HSE06 run on nickel(II) orthosilicate (Ni2SiO4) (#227) finished: electron effective mass m* = 1.20 mₑ
r2SCAN run on Ga6InN2As5 (Cm) finished: mean first-shell distance at the In site = 2.187 Å
r2SCAN run on CoRuCu10 (#8), Cm-ordered finished: magnetization M = 0.22 μB/atom
r2SCAN run on Ti3Ni4Ge4 (#71), (001) in-plane biaxial strain of -0.5% finished: unit cell dimension a = 3.759 Å, b-axis length = 6.402 Å, unit-cell edge length c = 12.44 Å, mass density = 7.420 g/cc, mean nearest-neighbour distance = 2.420 Å, shortest Ti–neighbor distance in the first coordination shell = 2.651 Å
rev-vdW-DF2 run on tetraarsenic trisulfide (As4S3) (#166) (remark: doubtful: it relaxed to a cell whose proportions differ from the given one's by over 8%) finished: formation energy per atom = -0.14 eV atom⁻¹
r2SCAN run on Ta2MoSi5C8 (R3m) finished: volume = 11.6 A^3/atom
PBEsol run on BaVO3 (#11) finished: volume = 16.7 A^3/atom
v2-sregTM run on Fe2Ni (#71) finished: theoretical band-gap energy = 0.00 eV
SevenNet-0 (machine-learned potential) run on Mg4ScAlO7 (#194) finished: bulk modulus K = 135 GPa
HSE06 run on Ru2PtAl3 (#123), at a pressure of 20 GPa finished: theoretical band-gap energy = 0.00 eV
r2SCAN run on K2CaCl4 (#139) finished: reciprocal of the direction-averaged inverse hole effective mass = 2.431 mₑ
rev-vdW-DF2 run on LiH3NBr (#4) (remark: without LO-TO splitting) finished: highest optical phonon frequency at Γ = 3405 cm⁻¹